According to optB86b-vdW, melilite-type Be2Y2SiO7 (100) (slab thickness = 10.9 Å) (remark: doubtful: it includes the strain energy of another functional's geometry) has a surface energy of 1.55 J/m2.
According to r2SCAN, Cs2 Ni1 Pt2 Se4 (110) (Fmmm) (slab thickness = 8.5 Å) has a work function of 4.10 eV.
According to r2SCAN, germanium on the carbon site (Ge_C) (site 3 of 8) in 24R-silicon carbide (3.12% Ge-doped) has a lattice constant a of 3.105 Å, a lattice constant c of 60.96 Å, a mean distance from the doped site to its 4 nearest neighbours of 2.139 Å and a change in volume per atom of 2.633 %.
According to LDA, the (001) surface of rock-salt ZrN (Fm-3m) (6.8 Å film) has a density of states within about 0.2 eV of the Fermi level of 0.315 states/eV per atom.
At the HSE06 level, bismuth on the cadmium site (Bi_Cd) (site 1 of 2) in Cd1 Hg1 S1 Se1 (Pm) (1-in-8 replacement) (remark: doubtful: it includes the strain energy of another functional's geometry) shows a substitution energy of 2.34 eV.
According to r²SCAN-L, nickel on the platinum site (Ni_Pt) (8-fold site) in Au1 Pt2 Zn7 (P3m1) (1-in-6 replacement) (remark: doubtful: it includes the strain energy of another functional's geometry) has a substitution energy of 1.38 eV.
According to mBJ, neutral sulfur on the selenium site (S_Se) in Pb2 S3 Se1 Sn2 (P4mm) (32 atoms per supercell) has a calculated gap between filled and empty levels of 0.859 eV.
At the PBEsol level, Hf1 O6 Ta1 V1 (P42nm) shows a density of states within about 0.4 eV of the Fermi level of 0.374 states/eV per atom, a spin polarisation near the Fermi level of 99.81 %, a shear modulus (Hill average) of 97.52 GPa, a Young's modulus (Hill average) of 255.6 GPa, an elastic constant C11 of 287.4 GPa and an elastic constant C12 of 205.2 GPa.
According to LDA, Cu2HgSnSeTe3 (Cm) has a density of states within about 0.4 eV of the Fermi level of 0.162 states/eV per atom.
At the PBEsol level, Cd1 Sn2 Te3 (I4/mmm) shows a density of states within about 0.4 eV of the Fermi level of 0.230 states/eV per atom.
According to PET-OMat-S (machine-learned potential), a neutral S vacancy (site 6 of 7) in NbW3S7Se (Cm) (24-atom cell, from the pure elements) (remark: doubtful: it includes the strain energy of another functional's geometry) has a defect formation energy of 2.91 eV.
According to HSE06, Fe2 Ga3 (0001) (P-3m1) (slab thickness = 4.9 Å) (remark: doubtful: it includes the strain energy of another functional's geometry) has a surface energy of 1.60 J/m2.
According to OFR2, Ga1 La2 Pt1 (P21/m) has a density of states within about 0.2 eV of the Fermi level of 0.895 states/eV per atom.
According to PBEsol, Cd2 Hg1 Mg1 Te4 (I-4) has a lattice constant a of 6.488 Å, a lattice constant c of 12.96 Å, a density of 5.845 g/cm³, a mean distance to the nearest neighbour of 2.798 Å and a mean distance from Cd to its 4 nearest neighbours of 2.812 Å.
According to rev-vdW-DF2, Mo5 Ta6 W1 (001) (Immm) (slab thickness = 20.3 Å) (remark: doubtful: it includes the strain energy of another functional's geometry) has a surface energy of 3.04 J/m2.
At the LDA level, a neutral scandium monovacancy (V_Sc) (15-fold site) in As3 Sc10 Se3 (P31m) (relative to the pure elements, supercell of 48 atoms) (remark: doubtful: it includes the strain energy of another functional's geometry) shows a defect formation energy of 2.22 eV.
At the r2SCAN level, Ca2 La1 Y1 (110) (P4mm) (slab thickness = 5.3 Å) shows a surface energy of 0.66 J/m2.
According to LDA, Ir1 Mn1 Sn1 Ti1 (110) (F-43m) (slab thickness = 8.7 Å) (remark: doubtful: it includes the strain energy of another functional's geometry) has a surface energy of 2.59 J/m2.
At the HSE06 level, a neutral He interstitial in LiTl2FeF6 (Fm-3m) (30-atom cell, from the pure elements) shows a defect formation energy of 1.03 eV.
According to PBEsol+DMFT, Ni5Al3 (Cmmm) has a largest lasting moment of a d shell in the paramagnet of 0.064 μB, a largest instantaneous moment of a d shell of 0.991 μB and a mass enhancement of the quasiparticles of 1.293.
At the MACE-MPA-0 (machine-learned potential) level, phosphorus on the sulfur site (P_S) in Au3 Cs1 S2 (P-3m1) (1-in-12 replacement) shows a substitution energy of 0.80 eV.
According to HSE06+D3(BJ), Br substituting for Se (6-fold site) in Sb10Se3 (R-3m) (1 in 12) has a density of states within about 0.4 eV of the Fermi level of 0.158 states/eV per atom.
According to HSE06, the (100) surface of InAl2P2As (I-4m2) (4.0 Å film) has an electron affinity of 3.29 eV.
At the PBEsol level, Al3 Cu1 Ru2 (100) (P4/nmm) (slab thickness = 10.6 Å) shows a work function of 4.89 eV.
According to PBEsol, hafnium on the tantalum site (Hf_Ta) in calcium pyrotantalate (Ca2Ta2O7) (C2/m) (1-in-6 replacement) has a substitution energy of 1.84 eV.
At the r2SCAN level, ruthenium on the selenium site (Ru_Se) (site 2 of 2) in gamma-gallium selenide (1-in-14 replacement) (remark: doubtful: it includes the strain energy of another functional's geometry) shows a substitution energy of 4.59 eV.
At the r2SCAN level, Hf6 In2 Ru1 (P-62m) shows a density of states within about 0.4 eV of the Fermi level of 0.947 states/eV per atom.
According to r2SCAN, Pd substituting for Cu (next to 4 Ag and 8 Cu) in AgCu3 (C2/m) (3.7% Pd) has a density of states within about 0.4 eV of the Fermi level of 0.288 states/eV per atom.
According to LDA, the (010) surface of Sc3NO3 (P21/m) (6.3 Å film) (remark: doubtful: it includes the strain energy of another functional's geometry) has a surface energy of 2.16 J/m2.
According to r2SCAN, Ca1 Ge4 In1 La3 Sn1 (Pm) has a mean distance from La to its 15 nearest neighbours of 3.557 Å and a mean distance from Ca to its 15 nearest neighbours of 3.536 Å.
At the PET-MAD-S 1.6 (machine-learned potential) level, the (110) surface of Sr2SnS3 (C2/c) (10.8 Å film) shows a surface energy of 0.62 J/m2.
According to SevenNet-0 (machine-learned potential), HfSn2GeO8 (Immm) (remark: without LO-TO splitting) has a top optical phonon of 767 cm-1.